HSE06 on r²SCAN geometries run on low-density non-crystalline InGaZnO4 (mass density 4.75 g/cm³), O atom (bonded to 3 In; 3.36 Å from the defect) at an O vacancy holding two H (charge +2; as one H on metal and a hydroxyl; the missing O was bonded to 1 In and 3 Zn; nearest metals Zn at 1.9 Å, In at 1.9 Å, Zn at 2.0 Å, Zn at 3.1 Å and Zn at 3.2 Å) (remark: such values missed their lab check; a learned potential made the glass) finished: ¹⁷O QCC (C_Q) = 5.95 MHz